First-principles data

Q: What does r2SCAN meta-GGA give for a F_i^× center in bct C (No. 139) (32-atom supercell) (remark: doubtful)?
A: The net spin moment of the cell is 0.907 μB.

Task: estimate the PBE+D4 result for a V_Ag^× center in AgCuIn4 (No. 97) (vs. pure elements, 24 atoms/cell) (remark: doubtful: it includes the strain energy of another functional's geometry).
Answer: formation energy 0.3 eV

Task: estimate the r2SCAN meta-GGA result for a V_C^× center in Ti3C2Si (No. 194) (vs. pure elements, 48 atoms/cell) (remark: doubtful: it includes the strain energy of another functional's geometry).
Answer: formation energy 2.6 eV

Q: What does DFT (PBEsol) give for RuSi (No. 166)?
A: The density is 8.702 g/cm³, the mean distance to the nearest neighbour is 2.520 Å and the mean distance from Si to its 8 nearest neighbours is 2.520 Å.
In the lab, RuSi (FeSi type, P213) shows a density of 8.25 g/cm³.

Q: What does PBEsol+D3 give for Si2CGe (P3m1)?
A: The density of states within about 0.4 eV of the Fermi level is 0.152 states/eV per atom.

Task: estimate the r2SCAN meta-GGA result for the (010) surface of Ta2O5 (Pmmn) (6.6 Å film).
Answer: ionization potential 5.9 eV

Q: What does r2SCAN meta-GGA give for a (11-20) slab of hexagonal close-packed Re (d_slab = 6.9 Å)?
A: The density of states within about 0.2 eV of the Fermi level is 0.952 states/eV per atom.

Task: estimate the r2SCAN meta-GGA result for a N_O center (next to 2 Nb) in Ba2RuNbO6 (No. 123) (N doping level: 16.7%) (remark: doubtful).
Answer: net spin moment of the cell 0.099 μB and largest spin moment on one atom 0.047 μB